First-principles data

We ran r²SCAN on BaMg6In2 (space group P4/mmm) and found that its density of states within about 0.2 eV of the Fermi level is 0.379 states/eV per atom.
We ran MACE-MPA-0 (machine-learned potential) on Sc3ZnAl2 (space group No. 123) (+3% biaxial strain in the (110) plane) (remark: without LO-TO splitting) and found that its highest zone-center phonon frequency is 266 cm⁻¹.
When P2S3 (space group P21/c) is calculated with rVV10 (remark: without LO-TO splitting), the highest zone-center phonon frequency is 480 cm⁻¹.
We ran r²SCAN on Ga4Al3As7 (space group No. 160) and found that its computed smallest direct gap is 1.344 eV.